DFT results

crystal & case & functional & remark & result \\
\hline
CNC(CH2)NC adsorbed on Rh(111) & - & rev-vdW-DF2 & - & q$_{ads}$ (Bader) -0.59 e; adsorption-induced work function shift Δφ for a surface area of 1.01 nm² per adsorbate -0.30 eV; maximum harmonic vibrational wavenumber of the adsorbate 3200 1/cm \\
atomic Br on OH-terminated amorphous HfO$_2$ (6.7 OH nm⁻²) & coverage 0.84 per nm² & r2SCAN+rVV10 & the gap nearly closes, so it's sensitive to the cell and method; one small patch, and a learned potential made the glass & adsorbate net charge from Bader analysis -0.74 e; change in vacuum level on adsorption 0.98 eV; adsorbate magnetic moment, Hirshfeld spin analysis, magnitude 0.00 μ_B \\
AlMe3 adsorbed on Si0.5Ge0.5(100)-(2×1), with one Cl on each dimer atom & coverage 0.82 per nm², intact & r2SCAN+rVV10 & one random arrangement of the alloy; at best metastable, as a reacted form is lower in r2SCAN+rVV10 & adsorbate net charge from Bader analysis 0.02 e; change in vacuum level on adsorption 0.24 eV \\
Pt(MeCp)Me3 adsorbed on 4H-SiC(0001), with one OH on each top Si atom & coverage 1.02 per nm², intact & r2SCAN+rVV10 & an idealized termination & adsorbate net charge from Bader analysis 0.02 e; change in vacuum level on adsorption -0.01 eV \\
H$_2$O on the 0.25 ML hcp-O (2×2) precovered Ru(0001) surface & coverage 0.99 per nm², intact & r2SCAN+rVV10 & - & adsorbate net charge from Bader analysis 0.08 e; Φ(with adsorbate) − Φ(without adsorbate) -0.55 eV \\
AlH(CH3) adsorbed on Al-terminated Al3Ta(110) & - & rev-vdW-DF2 & - & q$_{ads}$ (Bader) -0.31 e; adsorption-induced work function shift Δφ for a surface area of 1.4 nm² per adsorbate 0.00 eV; maximum harmonic vibrational wavenumber of the adsorbate 3011 1/cm \\
clean beta-phase Mo$_2$N(001) substrate after CF$_2$ adsorption & coverage 0.69 per nm², intact & r2SCAN+rVV10 & the surface is metastable, as it has a lower form; at best metastable, as a reacted form is lower in r2SCAN+rVV10; a bond of the surface opens & adsorbate net charge from Bader analysis -0.89 e; Φ(with adsorbate) − Φ(without adsorbate) 0.26 eV \\
NH$_2$ on the (110) surface of molybdenum precovered with 7.1 CO species per nm² & 1.12 nm² cell & rev-vdW-DF2 & - & q$_{ads}$ (Bader) -0.41 e; change in surface work function after adsorption -0.43 eV; maximum harmonic vibrational wavenumber of the adsorbate 3403 1/cm \\
SiFCH$_3$* on the Ni-terminated δ-Ni$_2$Si(100) surface (axes b < a < c) & - & rev-vdW-DF2 & - & q$_{ads}$ (Bader) 0.22 e; adsorption-induced work function shift Δφ for a surface area of 1.05 nm² per adsorbate -0.18 eV; maximum harmonic vibrational wavenumber of the adsorbate 3054 1/cm \\
CH3CH(CH3)OH adsorbed on Ir(111) precovered with 11.6 F per nm² & 1.03 nm² cell & rev-vdW-DF2 & - & q$_{ads}$ (Bader) 0.42 e; change in surface work function after adsorption -1.51 eV; maximum harmonic vibrational wavenumber of the adsorbate 3165 1/cm \\
SiH4 adsorbed on fluorinated hexagonal La2O3(0001), with 15.0 F per nm² & coverage 0.83 per nm², intact & r2SCAN+rVV10 & one of several forms of this termination; the surface is metastable, as it has a lower form & adsorbate net charge from Bader analysis 0.03 e; change in vacuum level on adsorption -0.17 eV \\
SiMe3(NEt2) adsorbed on TiN(111), with a full layer of NH in the places of the next N & coverage 1.08 per nm², intact & r2SCAN+rVV10 & an idealized termination & adsorbate net charge from Bader analysis 0.00 e; Φ(with adsorbate) − Φ(without adsorbate) 0.03 eV \\
Ru(EtCp)2 adsorbed on hydroxylated anatase TiO2(001), with 4.7 terminal OH per nm² & coverage 0.78 per nm², intact & r2SCAN+rVV10 & the real surface's reconstruction is left out & adsorbate net charge from Bader analysis 0.09 e; change in vacuum level on adsorption -0.44 eV \\
adsorbed O$_3$ on β-Ga$_2$O$_3$(010) after fluorination to 2.9 terminal plus 8.7 bridging F per nm² & coverage 0.73 per nm², intact & r2SCAN+rVV10 & the surface is metastable, as it has a lower form & adsorbate net charge from Bader analysis 0.07 e; change in vacuum level on adsorption -0.42 eV \\
SiH3(NMe2) adsorbed on bare bixbyite Y2O3(111) & coverage 0.52 per nm², intact & r2SCAN+rVV10 & - & adsorbate net charge from Bader analysis 0.04 e; change in vacuum level on adsorption 0.10 eV \\
NH2 adsorbed on amorphous Si2N2O with 1.7 NH2, 3.4 OH and 3.4 NH per nm² & coverage 0.85 per nm², intact & r2SCAN+rVV10 & one small patch, and a learned potential made the glass; the surface is metastable, as it has a lower form; a bond of the surface opens & adsorbate net charge from Bader analysis -0.80 e; change in vacuum level on adsorption 0.03 eV; adsorbate magnetic moment, Hirshfeld spin analysis, magnitude 0.00 μ_B \\
SiH4 adsorbed on bare α-Al2O3(0001) & coverage 0.73 per nm², intact & r2SCAN+rVV10 & at best metastable, as a reacted form is lower in r2SCAN+rVV10 & adsorbate net charge from Bader analysis 0.00 e; change in vacuum level on adsorption -0.25 eV \\
Al2Me6 adsorbed on α-cristobalite SiO2(101) with 4.9 single silanols per nm² & coverage 0.61 per nm², intact & r2SCAN+rVV10 & partly dissociated, with a bond stretched by over 18% & adsorbate net charge from Bader analysis 0.08 e; change in vacuum level on adsorption 0.13 eV \\
adsorbed CHCH$_2$OH on Co(0001) & - & rev-vdW-DF2 & - & q$_{ads}$ (Bader) -0.46 e; adsorption-induced work function shift Δφ for a surface area of 0.85 nm² per adsorbate -0.81 eV; maximum harmonic vibrational wavenumber of the adsorbate 3554 1/cm \\
AsH$_3$ on an AlN(0001) slab with NH$_2$ on three out of four top Al atoms and NH$_3$ on the others & coverage 1.00 per nm², intact & r2SCAN+rVV10 & the slab has an unscreened polarization field & adsorbate net charge from Bader analysis 0.00 e; change in vacuum level on adsorption 0.07 eV \\
Hf(OEt)4 adsorbed on amorphous Si3N4 with 4.3 NH2 and 4.3 NH per nm² & coverage 0.43 per nm², intact & r2SCAN+rVV10 & one small patch, and a learned potential made the glass; the surface is metastable, as it has a lower form & adsorbate net charge from Bader analysis -0.18 e; change in vacuum level on adsorption 0.01 eV \\
CH2C(CH2)NCHC adsorbed on Si-terminated NiSi2(111) & - & rev-vdW-DF2 & - & q$_{ads}$ (Bader) -2.33 e; adsorption-induced work function shift Δφ for a surface area of 1.15 nm² per adsorbate -0.60 eV; maximum harmonic vibrational wavenumber of the adsorbate 3058 1/cm \\
AlMe2Cl adsorbed on bare α-MoO3(010) & coverage 0.77 per nm², intact & r2SCAN+rVV10 & the gap nearly closes, so it's sensitive to the cell and method; at best metastable, as a reacted form is lower in r2SCAN+rVV10 & adsorbate net charge from Bader analysis 0.23 e; change in vacuum level on adsorption 0.14 eV \\
SiHCH$_3$ on the Co/Si-terminated (110) surface of CoSi$_2$ & - & rev-vdW-DF2 & - & q$_{ads}$ (Bader) 0.08 e; adsorption-induced work function shift Δφ for a surface area of 1.21 nm² per adsorbate -0.49 eV; maximum harmonic vibrational wavenumber of the adsorbate 3040 1/cm \\